Calculated properties

Si, Al–O complex (Al_Si–O_i), charge 0, spin 1/2, about Cs symmetry, nucleus: Si with 3 Si at 2.32 to 2.35 Å and 1 Al at 2.39 Å, 4.17 Å from the atom with the most spin, mean of 2 alike by r2SCAN on HSE06 geometries (remark: this charge is never the stable one; probably depends on the cell's size; sensitive to the k-mesh) → net spin on the atom (in its Voronoi cell) 0.026 electrons
4H-SiC (space group P63mc), Mg on Si's site, 4H polytype, charge -1, spin 1/2, on the quasi-cubic site of Si, about Cs symmetry, nucleus: Mg with 4 C at 2.06 to 2.18 Å, part of the defect, 2.18 Å from the atom with the most spin by HSE06 → quadrupole coupling eQVzz/h of ²⁵Mg 15.8 MHz, field-gradient asymmetry η 0.09, net spin on the atom (in its Voronoi cell) 0.048 electrons, net s spin on the atom (in its PAW sphere) -0.003 electrons, net p spin on the atom (in its PAW sphere) 0.015 electrons, net d spin on the atom (in its PAW sphere) 0.006 electrons
NH2/NH-terminated amorphous Si3N4 (4.3 NH2/nm², 4.3 NH/nm²), (1,3-cyclohexadiene)(p-cymene)ruthenium adsorbed, A = 1.16 nm² per cell by rev-vdW-DF2//r2SCAN+rVV10 (remark: not checked against measurements; one patch of a glass that a learned potential made; the slab has a lower form) → molecular adsorption energy (negative if bound) -0.89 eV
W5/Mo(110), lowest-energy geometry found, no chemical reaction with the support by PBEsol (remark: the same calculation in r2SCAN+rVV10 missed its lab check) → binding energy per atom against isolated adatoms (positive if bound) 0.61 eV, energy to detach one atom as an isolated adatom 0.61 eV, energy per atom relative to the bulk metal 1.19 eV, binding energy per atom against free atoms (positive if bound) 7.96 eV, energy to split into adsorbed clusters of 3 and 2 atoms 1.28 eV